| Crystal | Symmetry | Method | Result |
|---|---|---|---|
| Y5Ru2O12 | C2/m, no. 12 | DFT-r2SCAN | theoretical density 5.60 g/cm³; formation energy with respect to competing phases -27 meV per atom; E_coh per atom 6.55 eV atom⁻¹ |
| Bi3Mg2Br4 | P3, no. 143 | DFT-HSE06 | theoretical energy gap 0.1 eV |
| Mg3NiO4 | Cmcm | r2SCAN+U | mean atomic volume 11 Å^3/atom |
| alpha-AgSO4 | C2/c, no. 15 | DFT-r2SCAN | B_0 35 GPa |